Formula, System, Functional, Remark, Work function [eV]
titanium diselenide, "atomically thin sheet, ε_biax = +1% in plane", DFT (PBE), -, 5.36
AlPd4RuI2, "atomically thin sheet, ε_biax = +3% in plane", DFT (PBEsol), -, 4.77
PbGeCTe, "atomically thin sheet, ε_biax = -2% in plane", DFT-LDA, doubtful, 3.41
PtHfSe3Te, "atomically thin sheet, ε_biax = -0.8% in plane", DFT (PBE), doubtful, 4.43
FeCl2, sheet, rVV10, -, 5.75
triniobium octaiodide, atomically thin sheet, DFT (PBE), -, 4.14
HfSeTe, atomically thin sheet, DFT (PBE), -, 4.73
MoNbS4, atomically thin sheet, optB86b-vdW, -, 6.17
ordered Sn0.5Ge0.5Te2, atomically thin sheet, PBE+D3, -, 5.08
TaWSe4, sheet, DFT-LDA, -, 5.57
NbSSe, "atomically thin sheet, ε_biax = -0.5% in plane", DFT (PBEsol), doubtful, 5.65
NbCrTe4, "atomically thin sheet, ε_biax = +4% in plane", DFT (PBE), -, 4.86